Relaxed structures from a DFT study of O on P's site at the P core of the Lomer edge dislocation in GaP (F-43m)

They can include metastable forms and reference structures, such as a clean host or a free molecule. Learned potentials proposed many of the starting structures, and made any amorphous part.

The defect in the dipole's cell (Ga280OP279, net moment 1 μB), relaxed in r2SCAN:
560
Lattice="19.1433 -19.3605 -1.9294 19.1434 19.3605 1.9258 0 0 15.4207" pbc="T T T"
Ga 19.199 -17.297 -0.005
P 17.397 -15.865 -0.004
P 21.213 -15.913 -0.003
Ga 19.667 -11.769 -0.002
Ga 23.505 -11.791 -0.002
Ga 15.91 -11.694 -0.001
Ga 12.144 -11.543 0.001
P 21.601 -10.378 -0.002
P 25.497 -10.433 -0.001
P 10.206 -10.282 0
P 14.073 -10.288 -0.004
P 17.819 -10.348 -0.002
Ga 8.292 -6.446 -0.006
Ga 12.124 -6.446 -0.006
Ga 15.869 -6.33 -0.002
Ga 19.592 -6.228 -0.004
Ga 23.466 -6.173 0.01
Ga 27.388 -6.08 0.007
Ga 31.325 -6.094 0.004
P 10.208 -5.196 -0.018
P 6.469 -5.038 -0.004
P 13.948 -5.039 -0.005
P 17.648 -4.852 -0.004
P 21.459 -4.825 -0.003
P 33.366 -4.768 -0.005
P 25.367 -4.714 0.025
P 29.357 -4.607 0.02
Ga 8.998 -1.183 -0.031
Ga 11.417 -1.185 -0.032
Ga 5.331 -0.79 -0.008
Ga 15.081 -0.791 -0.009
Ga 1.482 -0.716 -0.001
Ga 18.93 -0.716 -0.003
Ga 22.816 -0.66 0.002
Ga 35.883 -0.671 0.002
Ga 26.783 -0.562 0.001
Ga 31.923 -0.577 0.016
P 18.87 -18.645 1.926
Ga 17.601 -14.509 1.926
Ga 21.415 -14.545 1.925
P 23.422 -13.19 1.925
P 19.559 -13.135 1.925
P 15.838 -13.014 1.926
Ga 10.208 -8.994 1.926
Ga 14.066 -9 1.926
Ga 17.825 -9.01 1.926
Ga 21.608 -8.987 1.926
Ga 25.493 -8.997 1.927
Ga 29.352 -9.003 1.926
P 8.274 -7.728 1.925
P 12.141 -7.729 1.925
P 15.94 -7.644 1.926
P 19.686 -7.595 1.925
P 23.535 -7.59 1.928
P 27.422 -7.53 1.928
Ga 10.208 -3.94 1.913
Ga 6.565 -3.736 1.928
Ga 13.853 -3.738 1.927
Ga 17.457 -3.497 1.923
Ga 21.273 -3.454 1.923
Ga 33.507 -3.371 1.922
P 8.473 -2.46 1.885
P 11.944 -2.462 1.885
P 4.935 -2.128 1.925
P 15.483 -2.129 1.923
P 19.262 -2.065 1.927
P 23.114 -2.02 1.931
P 35.598 -2.038 1.927
Ga 7.889 1.847 1.912
Ga 12.521 1.846 1.911
Ga 3.913 2.021 1.922
Ga 16.496 2.019 1.921
Ga 20.348 2.065 1.921
Ga 24.113 2.145 1.921
Ga 34.559 2.122 1.932
P 10.205 3.012 1.92
P 6.016 3.337 1.927
P 14.393 3.335 1.927
P 18.337 3.448 1.925
P 22.141 3.507 1.921
P 25.741 3.749 1.94
P 32.929 3.727 1.934
Ga 8.272 7.442 1.926
Ga 12.139 7.44 1.925
Ga 16.052 7.565 1.926
Ga 19.89 7.59 1.924
Ga 23.641 7.677 1.922
Ga 27.41 7.823 1.931
P 10.206 8.909 1.927
P 14.06 8.92 1.926
P 17.958 8.974 1.925
P 21.734 9.017 1.923
P 25.481 9.078 1.924
Ga 23.691 13.034 1.925
Ga 19.973 13.128 1.923
Ga 16.116 13.152 1.923
P 18.105 14.526 1.923
P 21.913 14.509 1.923
Ga 25.25 -3.285 1.959
Ga 29.395 -3.14 1.951
P 31.623 -1.913 1.952
P 27.162 -1.783 1.999
P 29.341 3.988 2.011
Ga 31.021 2.437 2.078
Ga 27.645 2.469 2.171
Ga 18.297 15.899 3.85
Ga 19.199 -17.297 3.856
P 17.396 -15.865 3.855
P 21.213 -15.913 3.854
Ga 19.667 -11.769 3.854
Ga 23.504 -11.791 3.853
Ga 15.91 -11.694 3.853
Ga 12.144 -11.544 3.851
P 21.601 -10.378 3.853
P 25.497 -10.434 3.853
P 10.206 -10.282 3.853
P 14.073 -10.288 3.856
P 17.819 -10.348 3.854
Ga 8.294 -6.447 3.855
Ga 12.122 -6.447 3.854
Ga 15.872 -6.332 3.854
Ga 19.591 -6.228 3.853
Ga 23.46 -6.179 3.853
Ga 27.391 -6.082 3.853
Ga 31.331 -6.095 3.852
P 10.208 -5.189 3.855
P 6.469 -5.039 3.855
P 13.948 -5.04 3.854
P 17.647 -4.85 3.854
P 21.458 -4.824 3.853
P 33.371 -4.767 3.852
P 25.361 -4.731 3.853
P 29.364 -4.613 3.852
Ga 8.891 -1.305 3.855
Ga 11.525 -1.306 3.854
Ga 5.351 -0.801 3.855
Ga 15.065 -0.803 3.854
Ga 1.528 -0.719 3.855
Ga 18.889 -0.719 3.854
Ga 22.718 -0.674 3.853
Ga 35.981 -0.679 3.852
Ga 32.074 -0.488 3.852
Ga 26.673 -0.257 3.853
P 7.484 0.524 3.855
P 12.931 0.522 3.854
P 3.571 0.675 3.855
P 16.844 0.674 3.854
P 20.689 0.721 3.853
P 24.467 0.815 3.853
P 34.202 0.771 3.852
P 30.439 1.075 3.852
O 27.45 1.513 3.852
Ga 10.205 4.48 3.854
Ga 6.167 4.728 3.854
Ga 14.243 4.726 3.854
Ga 18.137 4.815 3.853
Ga 21.947 4.86 3.853
Ga 25.628 5.081 3.853
Ga 33.05 5.051 3.852
Ga 29.356 5.337 3.852
P 8.252 5.993 3.854
P 12.159 5.991 3.854
P 16.132 6.167 3.854
P 19.991 6.226 3.853
P 23.701 6.364 3.853
P 27.413 6.54 3.852
P 31.29 6.542 3.852
Ga 14.071 10.354 3.854
Ga 17.958 10.362 3.853
Ga 21.734 10.352 3.853
Ga 25.489 10.367 3.853
P 23.617 11.72 3.853
P 12.143 11.821 3.856
P 16.034 11.752 3.853
P 19.874 11.763 3.853
Ga 22.106 15.864 3.851
P 20.302 17.293 3.854
Ga 27.645 2.47 5.534
Ga 31.02 2.437 5.627
Ga 25.25 -3.285 5.746
P 27.162 -1.783 5.706
P 29.341 3.988 5.693
P 18.806 -18.647 5.78
Ga 17.595 -14.511 5.781
Ga 21.41 -14.546 5.782
P 23.418 -13.191 5.78
P 19.554 -13.136 5.782
P 15.828 -13.02 5.778
Ga 10.207 -8.996 5.78
Ga 14.066 -9 5.783
Ga 17.824 -9.011 5.782
Ga 21.607 -8.987 5.78
Ga 25.493 -8.997 5.779
Ga 29.352 -9.003 5.78
P 8.275 -7.729 5.784
P 12.14 -7.73 5.783
P 15.939 -7.645 5.783
P 19.685 -7.596 5.781
P 23.535 -7.59 5.778
P 27.422 -7.53 5.777
Ga 10.208 -3.941 5.797
Ga 6.565 -3.737 5.783
Ga 13.852 -3.738 5.782
Ga 17.456 -3.498 5.785
Ga 21.273 -3.454 5.784
Ga 33.507 -3.37 5.783
Ga 29.395 -3.14 5.754
P 8.473 -2.461 5.824
P 11.943 -2.462 5.825
P 4.935 -2.129 5.785
P 15.482 -2.13 5.785
P 19.261 -2.066 5.781
P 23.114 -2.02 5.775
P 35.599 -2.037 5.777
P 31.623 -1.913 5.752
Ga 7.889 1.848 5.797
Ga 12.521 1.846 5.796
Ga 3.913 2.021 5.788
Ga 16.496 2.02 5.786
Ga 20.348 2.065 5.785
Ga 24.113 2.145 5.785
Ga 34.559 2.122 5.771
P 10.205 3.011 5.788
P 6.016 3.337 5.781
P 14.394 3.335 5.781
P 18.337 3.447 5.782
P 22.142 3.508 5.786
P 25.741 3.75 5.765
P 32.929 3.727 5.77
Ga 8.273 7.441 5.783
Ga 12.14 7.44 5.783
Ga 16.053 7.565 5.782
Ga 19.89 7.59 5.782
Ga 23.641 7.677 5.783
Ga 27.41 7.822 5.774
P 10.207 8.908 5.782
P 14.061 8.92 5.782
P 17.958 8.974 5.782
P 21.734 9.017 5.782
P 25.481 9.077 5.781
Ga 23.689 13.031 5.782
Ga 19.973 13.129 5.782
Ga 16.119 13.153 5.782
P 18.108 14.529 5.781
P 21.914 14.511 5.781
P 28.226 1.293 7.592
Ga 29.324 5.256 7.63
Ga 19.177 -17.302 7.708
P 17.372 -15.872 7.707
P 21.194 -15.915 7.709
Ga 19.663 -11.77 7.709
Ga 23.502 -11.791 7.707
Ga 15.904 -11.699 7.705
Ga 12.128 -11.572 7.688
P 17.813 -10.352 7.708
P 21.598 -10.379 7.707
P 25.495 -10.433 7.707
P 10.207 -10.289 7.705
P 14.058 -10.306 7.701
Ga 8.293 -6.449 7.716
Ga 12.123 -6.449 7.715
Ga 15.867 -6.333 7.712
Ga 19.59 -6.229 7.71
Ga 23.465 -6.172 7.696
Ga 27.388 -6.08 7.697
Ga 31.325 -6.093 7.701
P 10.208 -5.197 7.727
P 6.47 -5.04 7.714
P 13.946 -5.041 7.713
P 17.645 -4.854 7.712
P 21.458 -4.825 7.709
P 33.366 -4.768 7.709
P 25.367 -4.714 7.68
P 29.357 -4.607 7.685
Ga 8.997 -1.182 7.74
Ga 11.416 -1.183 7.74
Ga 5.331 -0.789 7.717
Ga 15.081 -0.791 7.716
Ga 1.482 -0.715 7.711
Ga 18.93 -0.715 7.709
Ga 22.816 -0.66 7.704
Ga 35.883 -0.67 7.702
Ga 26.783 -0.562 7.704
Ga 31.922 -0.577 7.688
P 7.434 0.52 7.714
P 12.978 0.52 7.714
P 3.534 0.67 7.711
P 16.877 0.67 7.709
P 20.746 0.717 7.708
P 24.634 0.795 7.7
P 34.062 0.783 7.699
P 30.464 1.283 7.661
Ga 10.205 4.48 7.719
Ga 6.164 4.727 7.711
Ga 14.246 4.725 7.711
Ga 18.142 4.814 7.711
Ga 21.952 4.856 7.714
Ga 33.036 5.048 7.687
Ga 25.654 5.062 7.694
P 8.25 5.992 7.712
P 12.16 5.991 7.711
P 16.135 6.166 7.709
P 19.997 6.225 7.712
P 23.717 6.346 7.704
P 27.425 6.527 7.69
P 31.251 6.502 7.68
Ga 14.071 10.355 7.71
Ga 17.959 10.362 7.711
Ga 21.735 10.352 7.711
Ga 25.491 10.365 7.709
P 23.619 11.719 7.71
P 12.144 11.821 7.708
P 16.035 11.752 7.711
P 19.875 11.762 7.711
Ga 18.297 15.899 7.713
Ga 22.106 15.863 7.712
P 20.302 17.293 7.708
P 18.798 -18.648 9.636
Ga 17.589 -14.516 9.636
Ga 21.405 -14.546 9.636
P 23.414 -13.189 9.636
P 19.548 -13.137 9.637
P 15.828 -13.019 9.636
Ga 10.208 -9.006 9.638
Ga 14.055 -9.021 9.638
Ga 17.82 -9.013 9.636
Ga 21.608 -8.984 9.632
Ga 25.491 -8.995 9.632
Ga 29.35 -9.002 9.632
P 8.276 -7.738 9.641
P 12.14 -7.738 9.641
P 15.928 -7.657 9.636
P 19.682 -7.597 9.637
P 23.536 -7.585 9.627
P 27.419 -7.528 9.627
Ga 10.207 -3.898 9.643
Ga 6.574 -3.727 9.64
Ga 13.84 -3.728 9.639
Ga 17.461 -3.492 9.637
Ga 21.281 -3.448 9.635
Ga 25.227 -3.351 9.631
Ga 33.485 -3.365 9.633
Ga 29.363 -3.203 9.631
P 8.453 -2.444 9.645
P 11.962 -2.445 9.645
P 4.924 -2.133 9.639
P 15.49 -2.134 9.637
P 19.272 -2.067 9.636
P 23.134 -2.025 9.632
P 35.57 -2.032 9.633
P 27.154 -1.912 9.632
P 31.56 -1.92 9.631
Ga 7.866 1.845 9.643
Ga 12.544 1.843 9.643
Ga 3.894 2.019 9.64
Ga 16.515 2.018 9.638
Ga 20.374 2.06 9.637
Ga 24.162 2.113 9.632
Ga 34.531 2.108 9.628
Ga 30.987 2.539 9.605
Ga 27.7 2.55 9.574
P 10.205 3.001 9.639
P 5.999 3.34 9.638
P 14.411 3.338 9.638
P 18.358 3.444 9.637
P 22.179 3.49 9.636
P 32.933 3.744 9.628
P 25.756 3.752 9.627
P 29.346 4.096 9.616
Ga 8.271 7.442 9.639
Ga 12.141 7.44 9.639
Ga 16.055 7.564 9.637
Ga 19.894 7.588 9.639
Ga 23.651 7.666 9.634
Ga 27.42 7.806 9.622
P 10.206 8.908 9.637
P 14.062 8.92 9.637
P 17.961 8.973 9.638
P 21.742 9.009 9.636
P 25.49 9.066 9.631
Ga 23.692 13.031 9.638
Ga 19.973 13.128 9.64
Ga 16.117 13.153 9.64
P 18.106 14.526 9.64
P 21.914 14.508 9.64
Ga 19.177 -17.302 11.564
P 17.372 -15.872 11.565
P 21.195 -15.915 11.563
Ga 19.666 -11.766 11.563
Ga 23.503 -11.788 11.563
Ga 15.905 -11.7 11.568
Ga 12.128 -11.572 11.586
P 17.813 -10.351 11.564
P 21.601 -10.373 11.563
P 25.496 -10.429 11.562
P 10.207 -10.291 11.57
P 14.059 -10.309 11.572
Ga 8.295 -6.439 11.563
Ga 12.12 -6.44 11.563
Ga 15.867 -6.332 11.56
Ga 19.591 -6.225 11.563
Ga 23.455 -6.19 11.563
Ga 27.383 -6.099 11.563
Ga 31.324 -6.105 11.562
P 10.208 -5.184 11.563
P 6.465 -5.04 11.564
P 13.951 -5.042 11.563
P 17.647 -4.853 11.562
P 21.461 -4.824 11.563
P 33.354 -4.762 11.563
P 25.354 -4.749 11.563
P 29.354 -4.635 11.563
Ga 8.998 -1.189 11.565
Ga 11.416 -1.191 11.564
Ga 5.328 -0.79 11.565
Ga 15.084 -0.792 11.564
Ga 1.474 -0.716 11.565
Ga 18.936 -0.715 11.564
Ga 22.823 -0.667 11.563
Ga 35.875 -0.672 11.562
Ga 26.784 -0.567 11.563
Ga 31.919 -0.575 11.563
P 7.431 0.517 11.565
P 12.98 0.516 11.564
P 3.528 0.668 11.565
P 16.882 0.667 11.564
P 20.756 0.714 11.563
P 24.646 0.786 11.563
P 34.052 0.781 11.562
P 28.223 1.3 11.563
P 30.461 1.288 11.563
Ga 10.205 4.475 11.565
Ga 6.158 4.729 11.565
Ga 14.252 4.727 11.564
Ga 18.15 4.812 11.564
Ga 21.966 4.845 11.563
Ga 25.663 5.062 11.563
Ga 33.035 5.056 11.562
Ga 29.343 5.322 11.563
P 8.249 5.992 11.565
P 12.161 5.989 11.565
P 16.141 6.166 11.564
P 20.008 6.219 11.564
P 23.725 6.344 11.563
P 27.419 6.543 11.563
P 31.274 6.535 11.562
Ga 21.739 10.348 11.564
Ga 14.07 10.356 11.563
Ga 17.958 10.362 11.566
Ga 25.496 10.352 11.565
P 23.625 11.712 11.564
P 12.141 11.823 11.56
P 16.033 11.751 11.567
P 19.877 11.759 11.566
Ga 18.279 15.907 11.564
Ga 22.096 15.87 11.565
P 20.284 17.293 11.563
P 18.807 -18.647 13.492
Ga 17.596 -14.51 13.491
Ga 21.411 -14.544 13.489
P 23.419 -13.189 13.49
P 19.555 -13.134 13.489
P 15.829 -13.02 13.495
Ga 10.207 -8.995 13.493
Ga 14.067 -9 13.488
Ga 17.824 -9.01 13.491
Ga 21.61 -8.984 13.494
Ga 25.492 -8.996 13.493
Ga 29.35 -9.002 13.492
P 8.273 -7.731 13.488
P 12.142 -7.732 13.488
P 15.939 -7.644 13.49
P 19.686 -7.595 13.49
P 23.537 -7.585 13.498
P 27.42 -7.529 13.498
Ga 10.207 -3.899 13.485
Ga 6.574 -3.727 13.489
Ga 13.841 -3.729 13.488
Ga 17.46 -3.493 13.489
Ga 21.281 -3.448 13.491
Ga 25.227 -3.351 13.495
Ga 33.485 -3.365 13.492
Ga 29.363 -3.204 13.495
P 8.453 -2.444 13.484
P 11.962 -2.446 13.483
P 4.924 -2.134 13.491
P 15.49 -2.135 13.49
P 19.272 -2.068 13.491
P 23.134 -2.025 13.494
P 35.57 -2.033 13.492
P 27.154 -1.912 13.494
P 31.56 -1.921 13.495
Ga 7.866 1.845 13.486
Ga 12.544 1.843 13.486
Ga 3.894 2.019 13.491
Ga 16.515 2.017 13.489
Ga 20.374 2.06 13.49
Ga 24.162 2.113 13.495
Ga 34.531 2.108 13.496
Ga 30.987 2.539 13.52
P 10.205 3.001 13.49
P 5.999 3.34 13.492
P 14.411 3.338 13.491
P 18.358 3.444 13.491
P 22.179 3.49 13.492
P 32.933 3.745 13.497
P 25.756 3.752 13.499
P 29.346 4.096 13.51
Ga 8.27 7.444 13.49
Ga 12.14 7.441 13.49
Ga 16.054 7.565 13.491
Ga 19.895 7.587 13.489
Ga 23.651 7.664 13.493
Ga 27.42 7.805 13.504
P 10.205 8.911 13.491
P 14.061 8.922 13.491
P 17.961 8.971 13.491
P 21.743 9.009 13.491
P 25.489 9.063 13.496
Ga 23.69 13.033 13.489
Ga 19.968 13.132 13.49
Ga 16.111 13.158 13.492
P 18.098 14.531 13.491
P 21.909 14.509 13.49
Ga 27.7 2.55 13.551
P 7.434 0.52 15.415
P 12.979 0.519 15.415
P 3.535 0.67 15.419
P 16.877 0.669 15.418
P 20.746 0.716 15.419
P 24.634 0.795 15.427
P 34.062 0.783 15.425
Ga 10.205 4.481 15.41
Ga 6.164 4.728 15.418
Ga 14.245 4.725 15.418
Ga 18.142 4.814 15.417
Ga 21.952 4.855 15.413
Ga 33.037 5.048 15.438
Ga 25.655 5.062 15.432
P 8.25 5.994 15.417
P 12.16 5.992 15.417
P 16.134 6.166 15.419
P 19.997 6.224 15.416
P 23.717 6.345 15.423
P 27.425 6.526 15.437
P 31.251 6.502 15.445
Ga 14.069 10.355 15.42
Ga 17.958 10.361 15.417
Ga 21.735 10.352 15.416
Ga 25.49 10.365 15.416
P 23.619 11.719 15.417
P 12.14 11.823 15.424
P 16.033 11.751 15.417
P 19.873 11.761 15.416
Ga 18.279 15.906 15.419
Ga 22.097 15.869 15.416
P 20.285 17.292 15.418
P 28.226 1.293 15.534
P 30.464 1.283 15.464
Ga 29.324 5.256 15.496
